With DFT-PBEsol, we obtain for Fe$_4$Se$_3$Te (space group Pmm2) (remark: doubtful) a spin polarization around the Fermi energy of -29.20 %. Calculations on NiIrSi$_2$ (space group Pmm2) (biaxially strained by +2% in the (001) plane) with optB88-vdW yield a DOS within ~0.2 eV of E$_F$ of 0.293 states/eV per atom and a mean Fermi speed of 5.339 10⁵ m/s. With SevenNet-0 (machine-learned potential), we obtain for WMoO6 (space group P21/m) a K$_0$ of 156 GPa. With DFT-r2SCAN, we obtain for Ge$_3$Si (space group P$\bar{6}$m2) (+3% axial strain in the [0001] direction) a lattice parameter a of 3.943 angstrom, a c of 13.37 angstrom, a density ρ of 4.538 g/cm³, a ⟨d$_{NN}$⟩ of 2.433 angstrom, a shortest Si–X distance (X in the first shell) of 2.423 angstrom and a longest center-to-vertex distance in the Si coordination polyhedron of 2.440 angstrom. Calculations on AlIn$_3$N$_4$ (space group Cm) (+1.5% biaxial strain in (001), no Poisson relaxation) with RPBE yield an energy difference ΔE with respect to the unstrained lattice of 5.674 meV per atom and a direction-averaged in-plane stress σ$_{ip}$ (positive for tension) of 3.859 GPa. Calculations on PZT 50/50 (space group P4/mmm) with WC (remark: doubtful) yield a directionally averaged hole effective mass (harmonic mean) of 0.448 m0. Calculations on 4H-tin diselenide (biaxially strained by -4.5% in the (0001) plane) with PBE+D3(BJ) yield a lattice parameter a of 3.666 angstrom, a c of 12.48 angstrom, a density ρ of 6.326 g/cm³, a ⟨d$_{NN}$⟩ of 2.686 angstrom, a shortest Se–X distance (X in the first shell) of 2.685 angstrom and a longest center-to-vertex distance in the Se coordination polyhedron of 2.686 angstrom. Measurements on unstrained SnSe2 (trigonal, P-3m1) find a density of 6.01 g/cm³. Calculations on Sn$_2$ZnNi (space group P$\bar{3}$m1) (at 7.5 gigapascals) with DFT-PBEsol yield a lattice parameter a of 4.064 angstrom, a c of 4.866 angstrom, a density ρ of 8.623 g/cm³, a ⟨d$_{NN}$⟩ of 2.501 angstrom, a shortest Ni–X distance (X in the first shell) of 2.433 angstrom and a longest center-to-vertex distance in the Ni coordination polyhedron of 2.568 angstrom. With PBE+U, we obtain for Ag6MnNi2O6 (space group C2/c) a heat of formation of -0.61 eV per atom. With DFT-PBE, we obtain for Zn$_2$SnMgO$_4$ (space group P$\bar{4}$2m) (at 4 gigapascals) (remark: doubtful) an average electron effective mass of 0.41 m0. With GFN1-xTB (tight binding), we obtain for GeTi3O8 (space group P312) (-3% uniaxial strain along [0001]) a directionally averaged hole effective mass (harmonic mean) of 2.326 m0, an energy difference ΔE with respect to the unstrained lattice of 4.433 meV per atom and an axial stress under uniaxial loading (tensile positive) of -2.240 GPa. Calculations on t-tellurium with PBE+D3(BJ) yield a density ρ of 6.593 g/cm³, a ⟨d$_{NN}$⟩ of 2.913 angstrom, a lattice parameter a of 4.320 angstrom, a c of 5.965 angstrom and a minimum distance from Te to any other atom of 2.913 angstrom. As measured, it has a density of 6.25 g/cm³ (hexagonal chains, 298 K) and a = 4.45, c = 5.93 Å (α). Calculations on shandite (Pb$_2$Ni$_3$S$_2$) (biaxially strained by -2% in the (0001) plane) with PET-OMat-S (machine-learned potential) yield an energy difference ΔE with respect to the unstrained lattice of 4.954 meV per atom and a direction-averaged in-plane stress σ$_{ip}$ (positive for tension) of -2.253 GPa. Calculations on L10 iron platinum (space group P4/mmm) (biaxially strained by +1.5% in the (001) plane) with MEAM (force field) (remark: without LO-TO splitting) yield a highest Γ-point phonon frequency of 231 cm^-1. Calculations on MnNi (space group Amm2) (at 15 gigapascals) with DFT-PBE yield a DOS within ~0.4 eV of E$_F$ of 1.252 states/eV per atom and a maximum local spin moment of 1.572 Bohr magnetons. With PBE+D3(BJ), we obtain for MoWS4 (space group P-6m2) (+0.5% biaxial strain in the (0001) plane) a (0001) out-of-plane strain of -0.163 %.